Simulation summary

r2SCAN+rVV10 predicts that Gd2NCl2 (space group P-3m1) has an elastic shear modulus of 25 GPa and a Young's modulus of 63 GPa. r2SCAN gives CaSc2Ti2Rh5 (space group P4/mmm) an elastic shear modulus of 55 GPa and a Young's modulus of 146 GPa. r2SCAN predicts that Nb4InC2As (space group P-6m2) has an elastic shear modulus of 104 GPa and a Young's modulus of 261 GPa. r2SCAN gives IrGeAs (space group P2_1/c) an elastic shear modulus of 113 GPa and a Young's modulus of 276 GPa.